Simulation summary

Formula & Method & Remark & Standard deviation over sites of the lowest single-hop barrier (charge +1, from H on metal to a hydroxyl) [eV] & Standard deviation over sites of the lowest single-hop barrier (charge +1, H moves among the metals) [eV] \\
\hline
O-site H (H_O) in an amorphous InGaZnO$_4$ model cooled at 270 K/ps & hybrid DFT (HSE06) & a learned potential made the glass; not checked against measurements; in r2SCAN it would probably ionise first at some sites & 0.27 & 0.57 \\